Sr2Au3Ga [Pmm2, no. 25]
functional: DFT (r2SCAN)
remark: metallic, and in good metals electrons carry most of the heat
Pugh ratio (K/G): 3.05
vl: 2.96 km s⁻¹
transverse speed of sound: 1.42 km s⁻¹
Debye sound velocity vD: 1.59 km s⁻¹
Debye temperature θD: 161 K
amorphous limit of the lattice thermal conductivity: 0.37 W m-1 K-1

CoInNbS3 [P2_1/m, no. 11]
functional: DFT (r2SCAN)
Pugh ratio (K/G): 1.46
vl: 3.72 km s⁻¹
transverse speed of sound: 2.23 km s⁻¹
Debye sound velocity vD: 2.46 km s⁻¹
Debye temperature θD: 268 K
amorphous limit of the lattice thermal conductivity: 0.61 W m-1 K-1

Ho5Os4Ge10 [P4/mbm, no. 127]
functional: DFT (r2SCAN)
remark: metallic, and in good metals electrons carry most of the heat
Pugh ratio (K/G): 2.44
vl: 4.33 km s⁻¹
transverse speed of sound: 2.23 km s⁻¹
Debye sound velocity vD: 2.50 km s⁻¹
Debye temperature θD: 278 K
amorphous limit of the lattice thermal conductivity: 0.69 W m-1 K-1

BiZn2O2(PO4) [Pnma, no. 62]
functional: DFT (r2SCAN)
Pugh ratio (K/G): 2.65
vl: 5.17 km s⁻¹
transverse speed of sound: 2.59 km s⁻¹
Debye sound velocity vD: 2.91 km s⁻¹
Debye temperature θD: 375 K
amorphous limit of the lattice thermal conductivity: 1.1 W m-1 K-1